First-principles data

amorphous InGaZnO4 surface at a coverage of 6.9 OH per nm², surface Ga atom (bonded to 5 O; 4.4 Å below the adsorbate-free surface's top heavy atom) beside reacted SiH2I2 (split into SiH2 (on O), I (on Zn) and I (on In)), coverage 0.86 × 10¹⁴ cm⁻²; HSE06 ΔSCF on r2SCAN+rVV10 geometries (remark: its lab check passed, but had no case like this; one small patch, and a learned potential made the glass; the surface is metastable, as it has a lower form; other products may be lower); Ga 2p3/2 CLS relative to the substrate component 0.27 eV
antimony–bismuth neutral-atom pair in isolation, lowest state identified, atoms colliding head-on, vs. initial relative kinetic energy; scalar-relativistic CCSD(T) (remark: not checked against measurements; lacks spin-orbit coupling, which matters here); distance of closest approach r0 at E = 1 eV 2.085 Å; distance of closest approach r0 at E = 3 eV 2.001 Å; distance of closest approach r0 at E = 10 eV 1.825 Å; distance of closest approach r0 at E = 30 eV 1.593 Å; distance of closest approach r0 at E = 100 eV 1.305 Å
OBO/Rh(211); optB88-vdW//rev-vdW-DF2 (remark: the same calculation in rev-vdW-DF2 missed its lab check); formation energy relative to H2O(g), BH3(g) and H2(g) -3.13 eV
diffusion of the Si self-interstitial along the coincidence interface of tetragonal MoSi2(110) with β-Si3N4(0001), periodic interface cell with 3:1 surface cells, 29.9° between the lattices, Si3N4 strain 3.1% × 2.8%; RPBE (remark: the same calculation in r2SCAN missed its lab check; an idealized interface; may depend on the cell's width); migration barrier along [-111] 1.69 eV; in-plane hopping barrier perpendicular to [-111] 1.69 eV; lowest activation energy for migration along the boundary minus that in the bulk 1.31 eV; migration barrier in the easiest direction minus the bulk's, plus the segregation energy -4.39 eV